First-principles data

crystal	symmetry	case	method	remark	result
V3Sn5Ge	C2	-	PET-OMat-S (machine-learned potential)	-	mean atomic volume 19.0 Å^3/atom
Al3Pd2Nb	P4/mmm	-	PBEsol	-	mean atomic volume 14.8 Å^3/atom
Pt12Cr3V	Im-3m	-	SCAN+rVV10	-	calculated energy gap 0.00 eV
(110) Co5Rh4 surface	I4/mmm	10.8 Å film	HISS	doubtful: it includes the strain energy of another functional's geometry	specific surface energy 1.57 J/m²